crystal & symmetry & system & functional & distance between the two oxygen atoms in the most energetically favorable arrangement found [angstrom] \\
\hline
Mo & Im3̄m & pair of O atoms occupying interstitial sites, supercell size: 108 sites & DFT-r2SCAN & 2.30 \\